DFT results

According to HSE06 ΔSCF on r2SCAN+rVV10 geometries, a surface In atom (bonded to 3 P, and to Cl of the adsorbate; 0.3 Å below the adsorbate-free surface's top heavy atom) beside reacted SiCl4 (split into Cl3Si (on P) and Cl (on In)) on clean InP(110) (adsorbed at an areal density of 0.68/nm²) (remark: its lab check passed, but had no case like this; its calibration, in a metal, may not carry over; other products may be lower) has a binding energy E$_{b}$ of the indium 3d5/2 level with respect to the vacuum level of the surface without adsorbates (calibrated to one measured line) of 449.27 eV.